[PBE0-D3(BJ) on r²SCAN+rVV10 geometries] glassy SiO2, one H2 molecule (remark: not checked against measurements; a learned potential made the glass; in some cells one of the path's saddles is unconfirmed, so the barrier may be too low): permeation energy barrier ΔE_perm (top of the easiest pathway through the glass, with the free gas as zero), median value for 5 cells = 0.26 eV, migration barrier from the lowest-energy site to the highest saddle point on the most favorable path through the glass, median across 5 simulation cells = 0.41 eV